DFT results

monoclinic NiAg5In4 (No. 12), (001) in-plane biaxial strain of -1.2% by PET-OMat-S (machine-learned potential) => total energy per atom referenced to zero strain 1.410 meV atom⁻¹, mean in-plane stress σ∥ (positive = tensile) -0.862 GPa